Computed values

We ran rSCAN on MoWPt4Si6 in Pm (-3% biaxial strain in the (001) plane, other dimensions held) and found that its density of states within about 0.4 eV of the Fermi level is 0.193 states/eV per atom. When Co₂ScBa₃O₉ in #164 is calculated with BEEF-vdW, the density of states within about 0.4 eV of the Fermi level is 0.655 states/eV per atom, the spin polarisation near the Fermi level is -59.54 % and the largest spin moment on one atom is 1.045 μB. When W₃VSe₇Te in #156 is calculated with PBEsol+SOC, the density of states within about 0.4 eV of the Fermi level is 0.224 states/eV per atom, the largest spin moment on one atom is 0.754 μB and the largest orbital moment on one atom, in size is 0.012 μB. We ran LDA on Sn₃NbS₅Se₃ in #8 and found that its density of states within about 0.4 eV of the Fermi level is 0.324 states/eV per atom. We ran rVV10 on Mo₃NbSSe₇ in #156 (-1.6% biaxial strain parallel to (0001)) and found that its density of states within about 0.4 eV of the Fermi level is 0.273 states/eV per atom, its energy relative to the unstrained cell is 6.806 meV/atom and its mean in-plane stress, positive in tension is -3.284 GPa. When Ta6MoW4Ru in Imm2 is calculated with HSE06, the density of states within about 0.4 eV of the Fermi level is 0.473 states/eV per atom. When Se in Cmme (at 4.5 GPa) is calculated with optPBE-vdW (remark: doubtful: the cell's symmetry or starting geometry may have kept it from a lower structure), the density of states within about 0.4 eV of the Fermi level is 0.562 states/eV per atom. We ran r2SCAN on NiRhSi₃Ge in #10 (remark: doubtful: the average over energy may be far from the value at the Fermi level itself, and can even change the other way) and found that its density of states within about 0.4 eV of the Fermi level is 0.232 states/eV per atom. When Pb₃Si₄C₂Ge₅ in #160 (same cell size and shape as Sn₃Si₄C₂Ge₅) is calculated with LDA, the density of states within about 0.4 eV of the Fermi level is 0.197 states/eV per atom. We ran PBEsol on Bi2SbSe4 in Imma and found that its density of states within about 0.4 eV of the Fermi level is 0.338 states/eV per atom, its shear modulus (Hill average) is 15.08 GPa, its Young's modulus (Hill average) is 40.77 GPa, its Poisson's ratio (Hill average) is 0.352, its longitudinal speed of sound in a polycrystal is 3.061 km/s and its transverse speed of sound in a polycrystal is 1.462 km/s. When Bi₃Pb₇O₂ in #139 is calculated with vdW-DF-C09 (remark: doubtful), the density of states within about 0.4 eV of the Fermi level is 0.319 states/eV per atom. When In₆AgZnAu₄Y₄Sr₂ in #44 (same cell size and shape as Ca₂Y₄Au₄ZnAgIn₆) is calculated with HISS, the density of states within about 0.4 eV of the Fermi level is 0.268 states/eV per atom.